Calculated properties

compound, space group, case, method, result
MgWS4, "P2/c, No. 13", biaxially strained by -4.5% in the (100) plane, DFT-LDA, strain energy E_s 25.64 meV per atom; mean in-plane stress σ_∥ (positive = tensile) -4.594 GPa
Ta3Nb2CN4, "P-6m2, No. 187", -, PBEsol+DMFT, largest long-lived d-shell local moment in the paramagnetic state 0.072 μB; maximum equal-time d-shell moment 1.624 μB; m*/m_band 1.058